DFT results

crystal; space group; case; functional; remark; result
4H-CSi; -; Sc substituting for Si complexed with Sc substituting for Si (Sc(Si)–Sc(Si)), on the quasi-cubic site of Si and the quasi-cubic site of Si, net spin 1 μB at charge -1 and 0 μB at charge -2; DD-r2SCAN; "the pair isn't bound at some charges; such values missed their lab check"; "emission width at 0 K (electron capture at charge -1) 0.40 eV; emission width at 0 K (hole capture at charge -2) 0.36 eV"
In-Zn-O in the amorphous phase (In:Zn at. ratio 2:1); -; "O atom (neighbours Zn at 1.98 Å (which has 4 O), Zn at 2.00 Å (4 O), Zn at 2.16 Å (4 O), In at 2.20 Å (5 O); 1.61 Å from the defect) at an O vacancy (charge +2; the missing O was bonded to 1 In and 3 Zn; nearest metals Zn at 1.8 Å, Zn at 2.0 Å, In at 2.7 Å, Zn at 2.7 Å and In at 3.3 Å)"; HSE06 ΔSCF on r2SCAN geometries; "not checked against measurements; a learned potential made the glass; without the cell's charged background, about 0.2 eV higher per unit of positive charge"; core-level O 1s binding-energy shift (relative to its element's mean in the defect-free film) 0.75 eV
reaction Ni(tmeda)Cl* + Al(CH3)3Cl* → Ni(tmeda)(CH3)Cl* + Al(CH3)2Cl* on Al-terminated NiAl(100); -; tmeda: tetramethylethylenediamine; harmonic transition-state theory on optB88-vdW//rev-vdW-DF2; "the same calculation in rev-vdW-DF2 missed its lab check on barriers; a bond is so stretched that an adsorbate may be little more than its pieces; close to its periodic image, so may depend on the cell's size; the barrier may be far too high, as the path may not begin at the reactant's lowest pose; only an estimate, as no saddle converged"; "log10 of the forward rate constant in s⁻¹ (200 °C, per site at unit coverages) 4.7; log10 of the forward rate constant in s⁻¹ (300 °C, per site at unit coverages) 6.2; log10 of the forward rate constant in s⁻¹ (400 °C, per site at unit coverages) 7.3; log10 of the backward rate constant in s⁻¹ (300 °C, per site at unit coverages) 7.5"
wurtzite GaN; P63mc; W on Ga's site, charge +2, spin 1/2, about Cs symmetry, nucleus: N with 1 W at 1.93 Å and 3 Ga at 2.01 to 2.03 Å, 1.93 Å from the atom with the most spin; DD-PBE0 on HSE06 geometries; -; "isotropic ¹⁴N hyperfine coupling a -2.66 MHz; axial ¹⁴N hyperfine coupling b (A∥ = a + 2b) 2.26 MHz; quadrupole coupling eQVzz/h of ¹⁴N 0.70 MHz; net spin on the atom (in its Voronoi cell) 0.047 electrons"